{"formula": "(101) face of α-cristobalite (SiO2) bearing 4.9 single silanols (≡Si–OH) per square nanometre", "case": "reaction La-O-H* + TiCl4 → La-O-TiCl3* + HCl (next cycle's ligand exchange; following O-H* + LaCp3 → O-La(C5H5)2* + CpH and then O-La(C5H5)2* + H2O → O-La(C5H5)(OH)* + CpH and then O-La(C5H5)(OH)* + H2O → O-La(OH)2* + CpH; the grafted La is bonded to two O and two OH of the surface), 1.63 nm² cell", "xc": "rev-vdW-DF2//r²SCAN+rVV10", "remark": "r2SCAN+rVV10 missed its lab check on barriers; a lower path may exist; the starting surface has a lower form", "activation energy from the adsorbed state [eV]": 0.66, "ΔE‡ relative to separated reactants [eV]": -1.02, "transition-state energy relative to the adsorbed products [eV]": 0.21, "overall barrier for reaction and desorption, taken as the largest uphill energy difference from any earlier to any later state [eV]": 0.77}